alpha-cristobalite SiO2 [P4_32_12]
functional: PBE+D2
remark: doubtful: it includes the strain energy of another functional's geometry
formation energy from the elements: -2.81 eV atom⁻¹
experiment: formation enthalpy -909 kJ/mol (α-cristobalite, 298 K)

cubic C3 Ge1 Ti4 [P-43m]
functional: revTPSS
remark: doubtful: it includes the strain energy of another functional's geometry
formation energy from the elements: 0.03 eV atom⁻¹

monoclinic Li1 O2 Sb1 [C2/c]
functional: PBE
remark: doubtful: it includes the strain energy of another functional's geometry
formation energy from the elements: -1.43 eV atom⁻¹

orthorhombic Bi1 K4 O5 Sb1 [Amm2]
functional: PBEsol+D3
formation energy from the elements: -1.40 eV atom⁻¹

TiCrAlC [P63mc]
functional: PET-OMat-S (machine-learned potential)
formation energy from the elements: -0.48 eV atom⁻¹

rhombohedral Li2 Nb1 Se6 Ta1 [R3]
functional: PBEsol
formation energy from the elements: -0.77 eV atom⁻¹

orthorhombic Mo1 S4 Sn1 [Imma]
functional: r2SCAN
remark: doubtful: it includes the strain energy of another functional's geometry
formation energy from the elements: -0.52 eV atom⁻¹

tetragonal Mg1 O2 Zn1 [P-4m2]
functional: PBEsol
remark: doubtful: it includes the strain energy of another functional's geometry
formation energy from the elements: -2.04 eV atom⁻¹